DFT results

Calculations on a C–Be defect pair (C_N–Be_Al) in aluminium nitride (charge -1, spin 1/2, about C3v symmetry, nucleus: Al with 4 N at 1.88 to 1.90 Å, 4.32 Å from the atom with the most spin, mean of 6 alike) with HSE06 (remark: the isotropic part lacks core polarization) yield a smallest-magnitude principal value of the ²⁷Al hyperfine tensor of 0.48 MHz, an intermediate-magnitude principal component of A(²⁷Al) of 0.88 MHz and a principal ²⁷Al hyperfine coupling of largest magnitude of 1.65 MHz.